| formula | symmetry | case | functional | surface energy [J/m2] |
|---|---|---|---|---|
| HfNbAu | P4/nmm | (100) surface, 6.8 Å film | PBEsol | 2.3 |